Simulation summary

Boltzmann equation in r2SCAN+U run on triclinic SrNb4VO12 (space group P1) finished: proportion of κ_lat carried by intermode tunnelling at 300 K calculated with r2SCAN+U = 17 %, mode-averaged phonon linewidth normalized by frequency at 300 K in r2SCAN with a Hubbard U correction = 2.8 %